We ran PBE on CdZnS2 (P3m1) (+3% uniaxial strain along [11-20]) and found that its effective mass of electrons is 0.14 m₀.
We ran PBE on SrHfSb6 (Cm) (at a pressure of 6 GPa) and found that its distance from Hf to its farthest first-shell neighbor is 3.113 Å and its ΔV/V is -11.41 %.
We ran PBE+D3(BJ) on trigonal Te (+0.75% equibiaxial strain in (11-20)) and found that its strain perpendicular to the (11-20) plane is -0.598 %.
When Ge2Si (Imma) is calculated with r2SCAN, the distance from Ge to its farthest first-shell neighbor is 2.443 Å.
When ZrGeN2 (P4/mmm) is calculated with MACE-MPA-0 (machine-learned potential), the arithmetic mean of the Voigt and Reuss shear moduli is 48.85 GPa, the E_Hill is 132.3 GPa, the C11 is 302.8 GPa, the C12 is 95.81 GPa, the C13 is 86.12 GPa and the C33 is 232.5 GPa.
When InAl2BAs4 (P3m1) is calculated with PET-MAD-S 1.6 (machine-learned potential), the atomic volume is 21.9 A^3/atom.
Measurements on SnP (hexagonal) find a density of 4.98 g/cm³ (298 K). We ran PBEsol on SnP (F-43m) and found that its volumetric mass density is 4.340 g cm⁻³, its mean NN distance is 2.650 Å, its lattice parameter along the a axis is 6.119 Å and its shortest interatomic distance involving Sn is 2.650 Å.
Experiment gives ZnS (P63mc) a band gap of 3.83 eV (8H). When 8H-ZnS (P63mc) is calculated with HSE06@PBE, the calculated E_gap is 3.34 eV.
When HfCoB (P-62m) is calculated with optB88-vdW, the formation energy from the elements is -0.71 eV atom⁻¹.
We ran PBEsol on Ge3SSe5 (P3m1) (remark: doubtful: it includes the strain energy of another functional's geometry) and found that its formation energy from the elements is -0.18 eV atom⁻¹.
When ordered Mg0.25Cd0.25Zn0.5O (P3m1) (biaxially strained by +2.25% in the (0001) plane, cell otherwise fixed) is calculated with PBE (remark: doubtful: the gap is so narrow that the bands may be inverted), the hole effective mass (harmonic mean over directions) is 0.464 m₀.
When Ruddlesden–Popper Li2La2Ti3O10 (at a pressure of 8 GPa) is calculated with PBEsol, the atomic volume is 10.6 A^3/atom.
When Hf2GeO6 (P-3m1) is calculated with PBEsol, the calculated E_gap is 2.13 eV.
When B1 MgS (+0.75% equibiaxial strain in (111)) is calculated with HSE06@PBE, the calculated smallest direct gap is 4.798 eV.
We ran rev-vdW-DF2 on AlBSb2 (Pmma) (at 3 GPa) and found that its atomic volume is 21.0 A^3/atom.
Experiment gives KTaO3 (Pm-3m) an electronic permittivity of 4.592 and a refractive index of 2.24 (cubic perovskite, single crystal, paraelectric phase). When perovskite KTaO3 is calculated with PBE, the mean high-frequency relative permittivity is 5.500, the long-wavelength index of refraction (isotropic average) is 2.345 and the Δn (ne − no) is 0.000.